Task: estimate the PET-MAD result for the (31-1) facet of AuPt9 [C2/m, no. 12].
Answer: transition-state energy for splitting H2O by a learned potential, which relaxed the structures 0.49 eV, adsorption energy of whole H2O by a learned potential, which relaxed the structures -0.40 eV and energy of H2O's fragments side by side by a learned potential, which relaxed the structures 0.32 eV

Task: estimate the PET-MAD result for the (111) facet of SnZnPt [F-43m, no. 216].
Answer: transition-state energy for splitting H2O by a learned potential, which relaxed the structures 0.42 eV, adsorption energy of whole H2O by a learned potential, which relaxed the structures -0.46 eV and energy of H2O's fragments side by side by a learned potential, which relaxed the structures -0.13 eV